First-principles data

According to r2SCAN molecular dynamics, the recoil ejection of Pt from the surface of uncovered Pt(100) substrate (1.23 nm² cell at 0 K, one run after an energy transfer of 7.418 eV knocks the outermost Pt outward along the normal, initially 8 Pt–Pt bonds to the surface) has a force pulling the Pt back (at 214.26 fs) of 0.68 eV/Å and a force pulling the Pt back (at 286.26 fs) of 0.24 eV/Å.